Calculated properties

We ran DD-PBE0 on HSE06 geometries on the Ga_Si defect in β-Si3N4 (space group P63/m, #176) (charge 0, spin 1/2, about Cs symmetry, nucleus: Ga with 4 N at 1.85 to 1.95 Å, part of the defect, 1.95 Å from the atom with the most spin) and found that its nuclear quadrupole coupling constant (NQCC) of gallium-69 is 26.2 MHz and its atomic spin population (Voronoi partitioning) is -0.005 electrons.
When one He atom on freestanding N-doped porous graphene (one C₆ ring removed, N substituting for the 6 rim atoms) is calculated with rev-vdW-DF2 on r²SCAN+rVV10 geometries (remark: r2SCAN+rVV10 missed its lab check on the few such cases measured), the adsorption energy E_ads in the physisorbed state (negative when bound) is -0.025 eV.
We ran scalar-relativistic Hartree-Fock on an isolated pair of neutral Be and I atoms (lowest electronic state found, relative to the separate atoms) (remark: not checked against measurements) and found that its potential energy of interaction with the atoms 1.6 Å apart is 2.592 eV, its potential energy of interaction with the atoms 1.8 Å apart is -0.740 eV and its potential energy of interaction with the atoms 2 Å apart is -2.053 eV.
When solid Pd(C9H12F6NO2)2 (C9H12F6NO2 has SMILES COCCN=C(C)CC([O-])(C(F)(F)F)C(F)(F)F) (P-1 molecular crystal with 1 formula unit in the primitive unit cell) is calculated with rev-vdW-DF2, the mass density is 1.886 g/cm3 and the lowest Γ-point optical phonon wavenumber is 26 cm^-1.